{"formula": "α-cristobalite SiO2(101) with 4.9 single silanols per nm²", "case": "surface O atom (bonded to Si, and to Ru of the adsorbate; accepting an H bond from O; 0.4 Å below the adsorbate-free surface's top heavy atom) beside the adsorbed product of the step O-Ru(C5H5)* + N2H4 → O-Ru(NHNH2)* + CpH (earlier: RuCp2 binds at O-H and loses Cp as CpH), coverage 0.61 per nm²", "xc": "r2SCAN+rVV10", "remark": "the product may have lower forms", "interatomic distance between bonded O and Si atoms [angstrom]": 1.60, "length of the O-Ru bond to the adsorbed species [angstrom]": 2.07, "H···acceptor distance of the hydrogen bond accepted from O [angstrom]": 2.16}